[GGA-PBE] cubic Al2Ni6Tb3 in Im-3m, No. 229: lattice constant a = 8.921 Å
[GGA-PBE] rhombohedral Sn3ZrS8 in R-3m, No. 166, biaxially strained by +3% in the (0001) plane: volume = 25.6 Å³/atom
[r²SCAN] rhombohedral GaInNAs in R3m, No. 160, +2.4% equibiaxial strain in (0001), other strain components zero: density of states within about 0.2 eV of the Fermi level = 0.200 states/eV per atom, energy relative to the unstrained cell = 10.70 meV/atom, mean in-plane stress, positive in tension = 3.564 GPa
[SevenNet-l3i5 (machine-learned potential)] trigonal YGaBN3 in P3m1, No. 156: lowest optical phonon at the zone centre (negative if imaginary) = -284.8 cm⁻¹
[GGA-PBE] tetragonal CuO in P42/mmc, No. 131, -0.75% strain applied along the [001] axis: density of states within about 0.2 eV of the Fermi level = 0.557 states/eV per atom, mean Fermi velocity = 2.962 10⁵ m/s, energy relative to the unstrained cell = 0.680 meV/atom, uniaxial stress, positive in tension = -1.721 GPa
[GGA-PBE] anatase HfO2: hole mass (harmonic mean over directions) = 1.075 m_e
[PET-OMAD-S (machine-learned potential)] trigonal ordered In0.5Ga0.5Sb in P3m1, No. 156, -3% strain applied along the [1-100] axis: volume = 31.1 Å³/atom
[PBE+U] orthorhombic NiMnF4 in Cmmm, No. 65, biaxially strained by +2% in the (001) plane: largest spin moment on one atom = 4.470 μB
[GW (G0W0@PBE)] AsB3O6 in C2: theoretical smallest direct gap = 7.363 eV
[Stillinger-Weber (force field)] orthorhombic Cd3SSe2 in Imm2, No. 44: volume = 26.7 Å³/atom
[EAM (force field)] monoclinic Al4W9Ti3 in C2, No. 5: shear modulus (Hill average) = 91.69 GPa, Young's modulus (Hill average) = 243.6 GPa
[GGA-PBE] cubic SnPbNb6 in Pm-3, No. 200: volume = 19.1 Å³/atom